First-principles data

Task: estimate the r2SCAN meta-GGA result for NiCu$_2$Zn (space group P4/mmm).
Answer: net magnetic moment 0.00 μB/atom

Q: What does r²SCAN+rVV10 give for CuVBr4 (space group Cmcm) (remark: the magnetic order is undecided)?
A: The net magnetic moment is 0.33 μB/atom.

Task: estimate the r2SCAN meta-GGA result for SrSi7P10 (space group P1).
Answer: net magnetic moment 0.00 μB/atom

Q: What does r²SCAN+U+rVV10 give for MnWBr$_5$ (space group C2/m)?
A: The net magnetic moment is 0.00 μB/atom.

Task: estimate the r²SCAN+U result for Mg$_4$Ni$_2$SiO$_8$ (space group I4/mmm).
Answer: net magnetic moment 0.00 μB/atom

Task: estimate the r²SCAN+rVV10 result for Ba2Lu6S11 (space group C2/m).
Answer: net magnetic moment 0.00 μB/atom

Q: What does r2SCAN meta-GGA give for NaSb3O8 (space group P2)?
A: The net magnetic moment is 0.00 μB/atom.

Q: What does r2SCAN meta-GGA give for Sr2FeCuAs2F2 (space group Pccm)?
A: The net magnetic moment is 0.00 μB/atom.

Q: What does r2SCAN meta-GGA give for Eu$_3$Pd$_2$ (space group R$\bar{3}$)?
A: The net magnetic moment is 4.33 μB/atom.

Task: estimate the r2SCAN meta-GGA result for Na2CdO2 (space group P-1).
Answer: net magnetic moment 0.00 μB/atom

Q: What does r2SCAN meta-GGA give for La$_3$Re$_2$N$_7$ (space group I4/mmm)?
A: The net magnetic moment is 0.00 μB/atom.

Task: estimate the r2SCAN meta-GGA result for HoLi2Si2 (space group I4/mmm) (remark: 4f moments left out).
Answer: net magnetic moment 0.00 μB/atom